HfIn2 (I41/amd), (001) surface, 20.1 Å film
functional: WC
theoretical energy gap: 0.00 eV

LaHfGe3 (P63/mmc), (11-20) surface, 6.4 Å film
functional: HSE06
theoretical energy gap: 0.00 eV

TiNbSe (P4/nmm), ultrathin sheet, thickness 1 layer
functional: r2SCAN+rVV10
theoretical energy gap: 0.00 eV

SrAu₂Ga₂Sn (112̄0) surface (P3̄m1), slab thickness = 4.5 Å
functional: HSE06
theoretical energy gap: 0.00 eV